DFT results

Q: What does transition-state theory on rev-vdW-DF2//r2SCAN+rVV10 give for (1,3-cyclohexadiene)(p-cymene)ruthenium adsorbed on a full inhibitor layer of bis(dimethylamino)dimethylsilane (bound by SiMe2(NMe2)2 + H* → SiC4H12N* + C2H7N; 2.1 per nm²), less one molecule per cell, on amorphous SiO$_2$ with 4.1 OH per 100 Å² of surface (1.45 nm² cell) (remark: not checked against measurements; one patch of a glass that a learned potential made; the reference layer relaxed to a lower form; the slab has a lower form; with estimated vibrations)?
A: The Arrhenius activation energy of molecular desorption at 250 °C is 0.74 eV, the log10(k$_{des}$/s⁻¹) for molecular desorption at 150 °C is 10.1, the log10(k$_{des}$/s⁻¹) for molecular desorption at 250 °C is 11.8 and the log10(k$_{des}$/s⁻¹) for molecular desorption at 350 °C is 12.9.

Task: estimate the LAK with a full core hole on r2SCAN geometries result for an O atom (neighbours Ga at 1.85 Å (which has 4 O), Zn at 1.89 Å (4 O), Zn at 1.94 Å (4 O)) in non-crystalline In–Ga–Zn oxide with [In]:[Ga]:[Zn] = 1:3:6 (defect-free, quenched sample 3, 1 eV broadening, energy scale calibrated to ZnO's measured peak) (remark: not checked against measurements; a learned potential made the glass).
Answer: oxygen K-edge photoabsorption cross section at peak 1 of 4 1.17 Mb, absolute height of the 2nd of 4 peaks in the oxygen K-edge absorption spectrum 0.72 Mb, O K-edge XAS peak height (absolute cross section, 3rd of 4 peaks) 0.42 Mb and oxygen K-edge X-ray absorption cross section at peak 4 of 4 0.46 Mb

Q: What does r2SCAN+rVV10 give for the reaction Si-H + H2O → Si-OH + H2 of one molecule with one Si-H bond in hydrogenated amorphous silicon carbide (a-SiC:H, 42 at.% H, Si$_{40}$C$_{44}$H$_{60}$ cell) (at one 1.48 Å bond picked as typical, with the attacked Si bonded to H at 1.48, C at 1.87, C at 1.89 and C at 1.90 Å, and the leaving H to 1 Si) (remark: the glass is a bond-switching model; other bonds change too)?
A: The transition-state ΔZPE with respect to the free molecule and the bare glass is 0.02 eV.

Task: estimate the LC-ωPBE-D3(BJ)/SMD//B3LYP-D4 result for the aqueous cleavage of the In-O bond of In(OH)2(H2O)-OIn(OH)2(H2O) (a cluster model of In2O3) by HF (3 further explicit waters, etchant at 1 mol/L, a path on which the metal first binds the new group) (remark: this method missed its lab check; includes the metal's uptake of water; the metal may hold too few waters; forms with a further bridge, which can be much lower, were left out).
Answer: complexation free energy at 25 °C (reactant complex minus separated reactants) -60.8 kJ mol⁻¹, activation free energy from the separated reactants to the first transition state (In–F bond formation) at 25 °C -23.6 kJ mol⁻¹, Gibbs energy with respect to the infinitely separated reactants of the intermediate with the bond intact and a new group other than water coordinated to the metal at 25 °C -80.6 kJ mol⁻¹, ΔG‡(TS2) with respect to the separated reactants for In–O bond scission at 25 °C -26.9 kJ mol⁻¹ and Gibbs free energy change from the separated reactants to the product complex at 25 °C -41.7 kJ mol⁻¹

Task: estimate the binary-encounter-Bethe (BEB) theory on Hartree-Fock orbitals with an ωB97M-V threshold result for gaseous BH2Ph (name: phenylborane) (remark: not checked against measurements).
Answer: k$_{ion}$ (Maxwellian electrons, k$_{BT}$ = 2 eV) 4.4e-16 m³/s, k$_{ion}$ (Maxwellian electrons, k$_{BT}$ = 3 eV) 3.3e-15 m³/s, k$_{ion}$ (Maxwellian electrons, k$_{BT}$ = 5 eV) 2e-14 m³/s and k$_{ion}$ (Maxwellian electrons, k$_{BT}$ = 10 eV) 1e-13 m³/s

Q: What does GGA-PBEsol give for wurtzite-structure GaN containing 8.33 at.% calcium and 8.33 at.% silicon relative to total cations ((0001) film at -2% biaxial strain, one quasi-random Ga40Ca4Si4N48 cell) (remark: not checked against measurements)?
A: The thickness-mode electromechanical coupling coefficient kt² is 0.6 %.

Q: What does r²SCAN give for an O atom (bonded to 1 In and 2 Ga; 3.62 Å from the defect) at interstitial H (charge -1; as H on metal; nearest metals In at 1.8 Å, Ga at 2.1 Å, Ga at 3.1 Å, Ga at 3.4 Å and Ga at 3.7 Å) in amorphous In-Ga mixed oxide with a molar In-to-Ga ratio of 1:2 (remark: such values missed their lab check; a learned potential made the glass; usually not the lowest form at this charge)?
A: The ¹⁷O quadrupolar coupling constant C_Q is 4.72 MHz and the asymmetry parameter of the nuclear quadrupole interaction is 0.07.

Task: estimate the rev-vdW-DF2 result for an ordered monolayer of the phosphonic acid C2H7O3P (R-PO(OH)2 → RPO3H* + ½ H2, R = ethyl) on bare Mo(110) (4.09 molecules per nm², 2 per cell) (remark: this kind of calculation missed its lab check).
Answer: monolayer thickness (top atom of the uncoated surface to top atom of the molecules, excluding H) 5.0 Å

Q: What does r2SCAN+rVV10 + transition-state theory with a kT/h prefactor give for non-defect In-O bond near the interface of a-InGaZn$_4$O$_7$ covered by a-Al$_2$O$_3$ (2.0 Å into the amorphous InGaZn4O7 from interface 2, total charge 0, reaction: In-O + H2 → In-H + H-O) (remark: one path at one site in one model; not checked against measurements)?
A: The log10 of the forward rate constant (s⁻¹) from the ZPE-corrected barrier at 125 °C is 2.9, the log10 of the forward rate constant (s⁻¹) from the ZPE-corrected barrier at 400 °C is 7.2, the log10 of the backward rate constant in s⁻¹, including ZPE correction, at 125 °C is 8.2 and the log10 of the backward rate constant in s⁻¹, including ZPE correction, at 400 °C is 10.4.

Task: estimate the r2SCAN+rVV10 result for an adsorbed tin cluster of 4 atoms on clean TiN(100) (lowest heaped or upright form).
Answer: shortest Sn-Sn distance in the cluster 2.80 Å, shortest bond length to surface N 2.64 Å, net Bader charge of the cluster -0.68 e, total Hirshfeld spin moment of the cluster 0.0 μ_B and E$_{adh}$, frozen free-cluster reference (positive = bound) 3.64 eV

Q: What does r2SCAN + T-matrix and Boltzmann transport give for a substitutional Y atom in diamond (carbon) (charge -1, no free-carrier scattering, 1e20 defects/cm³) (remark: this method missed its lab check on dopants that give free carriers)?
A: The drop in κ$_{lat}$ at T = 300 K is 84 % and the additional thermal resistivity at 300 K is 2.2 m K/kW.

Q: What does HSE06 on r2SCAN geometries give for a Zn atom (bonded to 5 O; 3.16 Å from the defect) at interstitial H (charge -1; as H on metal; nearest metals Zn at 1.7 Å, Ga at 1.8 Å, Zn at 2.7 Å, Ga at 2.9 Å and Zn at 3.0 Å) in amorphous InGaZnO$_4$ (a-InGaZnO$_4$) (remark: such values missed their lab check; a learned potential made the glass; usually not the lowest form at this charge)?
A: The C_Q (e²qQ/h) of ⁶⁷Zn is 27.2 MHz.

Task: estimate the ωB97M-V without VV10//ωB97X-D3(BJ) result for gaseous AuMe3 (name: trimethylgold).
Answer: molecular dipole moment 0.68 D

Q: What does r2SCAN+rVV10 give for the antipolar Pbca phase of Hf$_{0.5}$Zr$_{0.5}$O$_2$ with La substituted on 6.25% of the cation sites and 1.56% of the O sites vacant for charge compensation (clamped to the polar phase's (111) plane at +2% biaxial strain, in its own lowest orientation, one quasi-random Hf15Zr15La2O63 cell)?
A: The average Bader charge of La is 2.15 e, the average Bader charge of Hf is 2.73 e, the average Bader charge of Zr is 2.68 e and the average Bader charge of O is -1.36 e.

Q: What does r2SCAN+rVV10 give for layered hexagonal phase of ZnO with a magnesium cation fraction of 58.3%, constrained to stay flat (stress-free, one quasi-random Mg28Zn20O48 cell)?
A: The effective coordination number of magnesium is 4.9, the mean Mg bond length is 2.032 Å, the effective coordination number of zinc is 4.8, the mean Zn bond length is 2.044 Å, the effective coordination number of oxygen is 4.8 and the mean O bond length is 2.037 Å.

Task: estimate the GGA-PBEsol result for the band of the rock of CH3 bonded to Si (the highest in wavenumber of 3 such; 3 modes per cell) at the reacting site after the step SiMe3(NMe2) → SiMe3* + NMe2* on p(2×2) buckled-dimer reconstruction of clean Si(100) (1.2 nm² cell) (remark: the product may have lower forms).
Answer: intensity-weighted mean harmonic frequency 814 cm-1